{"compound": "VO (vanadium oxide)", "space_group": "C2/m, #12", "method": "r²SCAN", "largest site-resolved magnetic moment [μB]": 1.56, "saturation magnetisation μ_0M_s [T]": 0.00, "absolute spin polarisation at the Fermi level [%]": 0.00}
{"compound": "La16MnIr7O48", "space_group": "P-1", "method": "r²SCAN", "remark": "the magnetic order is undecided", "largest site-resolved magnetic moment [μB]": 2.29, "saturation magnetisation μ_0M_s [T]": 0.11, "absolute spin polarisation at the Fermi level [%]": 92, "energy of the lowest non-ferromagnetic order relative to the ferromagnetic state [meV per magnetic atom]": -5}
{"compound": "CsCo20Ge6", "space_group": "P-3m1", "method": "r²SCAN", "largest site-resolved magnetic moment [μB]": 1.91, "saturation magnetisation μ_0M_s [T]": 1.10, "absolute spin polarisation at the Fermi level [%]": 44, "energy of the lowest non-ferromagnetic order relative to the ferromagnetic state [meV per magnetic atom]": 47}
{"compound": "LaFe₂O₅ (lanthanum iron oxide)", "space_group": "Pbam, #55", "method": "r2SCAN+U", "remark": "the magnetic order is undecided", "largest site-resolved magnetic moment [μB]": 3.81, "saturation magnetisation μ_0M_s [T]": 0.06, "absolute spin polarisation at the Fermi level [%]": 47, "energy of the lowest non-ferromagnetic order relative to the ferromagnetic state [meV per magnetic atom]": -98.3}
{"compound": "AgCu2O4", "space_group": "P21/c", "method": "r²SCAN", "remark": "the magnetic order is undecided", "largest site-resolved magnetic moment [μB]": 0.20, "saturation magnetisation μ_0M_s [T]": 0.13, "absolute spin polarisation at the Fermi level [%]": 27, "energy of the lowest non-ferromagnetic order relative to the ferromagnetic state [meV per magnetic atom]": 1}
{"compound": "NaCo7F16", "space_group": "C2", "method": "r2SCAN+U", "largest site-resolved magnetic moment [μB]": 3.09, "saturation magnetisation μ_0M_s [T]": 0.17, "energy of the lowest non-ferromagnetic order relative to the ferromagnetic state [meV per magnetic atom]": -13.3}
{"compound": "Mn₁₅ReN₁₆ (manganese rhenium nitride)", "space_group": "Im3̄m, #229", "method": "r²SCAN", "largest site-resolved magnetic moment [μB]": 3.39, "saturation magnetisation μ_0M_s [T]": 0.08, "absolute spin polarisation at the Fermi level [%]": 13, "energy of the lowest non-ferromagnetic order relative to the ferromagnetic state [meV per magnetic atom]": -91}
{"compound": "Fe6Sb3As", "space_group": "P63/m", "method": "r²SCAN", "largest site-resolved magnetic moment [μB]": 2.75, "saturation magnetisation μ_0M_s [T]": 1.05, "absolute spin polarisation at the Fermi level [%]": 42, "energy of the lowest non-ferromagnetic order relative to the ferromagnetic state [meV per magnetic atom]": 30}
{"compound": "Magnéli phase Ti₈O₁₅", "method": "r²SCAN", "remark": "the magnetic order is undecided", "largest site-resolved magnetic moment [μB]": 0.29, "saturation magnetisation μ_0M_s [T]": 0.10, "absolute spin polarisation at the Fermi level [%]": 96}
{"compound": "inverse spinel NiAl₂O₄", "space_group": "Imma, #74", "method": "r2SCAN+U", "largest site-resolved magnetic moment [μB]": 1.67, "saturation magnetisation μ_0M_s [T]": 0.00, "energy of the lowest non-ferromagnetic order relative to the ferromagnetic state [meV per magnetic atom]": -7}
{"compound": "Ca2PbBiMn5AlO16", "space_group": "Pm", "method": "r2SCAN+U+rVV10", "remark": "the magnetic order is undecided", "largest site-resolved magnetic moment [μB]": 2.63, "saturation magnetisation μ_0M_s [T]": 0.56, "energy of the lowest non-ferromagnetic order relative to the ferromagnetic state [meV per magnetic atom]": 0.0}
{"compound": "PbNiO₃ (lead nickel oxide)", "space_group": "Pnma, #62", "method": "HSE", "remark": "the magnetic order is undecided", "largest site-resolved magnetic moment [μB]": 1.68, "saturation magnetisation μ_0M_s [T]": 0.00}
{"compound": "Fe₃CrO₆ (iron chromium oxide)", "space_group": "I4̄m2, #119", "method": "r2SCAN+U", "largest site-resolved magnetic moment [μB]": 3.96, "saturation magnetisation μ_0M_s [T]": 0.00, "energy of the lowest non-ferromagnetic order relative to the ferromagnetic state [meV per magnetic atom]": -198}
{"compound": "Fe-Co-Al compound Fe₃CoAl₄", "space_group": "P4/mmm, #123", "method": "r²SCAN", "largest site-resolved magnetic moment [μB]": 2.19, "saturation magnetisation μ_0M_s [T]": 0.12, "absolute spin polarisation at the Fermi level [%]": 8}
{"compound": "Gd₄IrTe₃ (gadolinium iridium telluride)", "space_group": "P2₁/m, #11", "method": "r2SCAN+rVV10", "largest site-resolved magnetic moment [μB]": 7.15, "saturation magnetisation μ_0M_s [T]": 0.77, "absolute spin polarisation at the Fermi level [%]": 17, "energy of the lowest non-ferromagnetic order relative to the ferromagnetic state [meV per magnetic atom]": -13}
{"compound": "Zr-Nb-Ag-In compound Zr₄NbAgIn₂", "space_group": "I4/mcm, #140", "method": "r²SCAN", "remark": "the magnetic order is undecided", "largest site-resolved magnetic moment [μB]": 0.54, "saturation magnetisation μ_0M_s [T]": 0.00, "absolute spin polarisation at the Fermi level [%]": 0.00, "energy of the lowest non-ferromagnetic order relative to the ferromagnetic state [meV per magnetic atom]": -2.2}
{"compound": "Ge2VO6", "space_group": "Cmmm", "method": "r2SCAN+U", "largest site-resolved magnetic moment [μB]": 0.81, "saturation magnetisation μ_0M_s [T]": 0.00, "energy of the lowest non-ferromagnetic order relative to the ferromagnetic state [meV per magnetic atom]": -10}
{"compound": "Mn₃N (manganese nitride)", "space_group": "P4/nmm, #129", "method": "r²SCAN", "largest site-resolved magnetic moment [μB]": 3.44, "saturation magnetisation μ_0M_s [T]": 0.00, "absolute spin polarisation at the Fermi level [%]": 0.00}
{"compound": "CaCoPt4AuSn", "space_group": "P4/mmm", "method": "r²SCAN", "remark": "the magnetic order is undecided", "largest site-resolved magnetic moment [μB]": 2.28, "saturation magnetisation μ_0M_s [T]": 0.23, "absolute spin polarisation at the Fermi level [%]": 38, "energy of the lowest non-ferromagnetic order relative to the ferromagnetic state [meV per magnetic atom]": 1}
{"compound": "K₂FeAlO₄ (potassium iron aluminum oxide)", "space_group": "C222₁, #20", "method": "r2SCAN+U", "largest site-resolved magnetic moment [μB]": 3.79, "saturation magnetisation μ_0M_s [T]": 0.00, "energy of the lowest non-ferromagnetic order relative to the ferromagnetic state [meV per magnetic atom]": -7}
{"compound": "YTi₃O₆ (yttrium titanium oxide)", "space_group": "P1̄, #2", "method": "r²SCAN", "largest site-resolved magnetic moment [μB]": 0.47, "saturation magnetisation μ_0M_s [T]": 0.00, "energy of the lowest non-ferromagnetic order relative to the ferromagnetic state [meV per magnetic atom]": -5}
{"compound": "TiMnSi (titanium manganese silicide)", "space_group": "P6̄2m, #189", "method": "r²SCAN", "largest site-resolved magnetic moment [μB]": 3.09, "saturation magnetisation μ_0M_s [T]": 0.67, "absolute spin polarisation at the Fermi level [%]": 32, "energy of the lowest non-ferromagnetic order relative to the ferromagnetic state [meV per magnetic atom]": 82}
{"compound": "Ag7MnV7SiF48", "space_group": "C2/m", "method": "r²SCAN", "remark": "the magnetic order is undecided", "largest site-resolved magnetic moment [μB]": 4.05, "saturation magnetisation μ_0M_s [T]": 0.06, "energy of the lowest non-ferromagnetic order relative to the ferromagnetic state [meV per magnetic atom]": 0.0}
{"compound": "CsTi₃O₆ (cesium titanium oxide)", "space_group": "C2/m, #12", "method": "r²SCAN", "remark": "the magnetic order is undecided", "largest site-resolved magnetic moment [μB]": 0.27}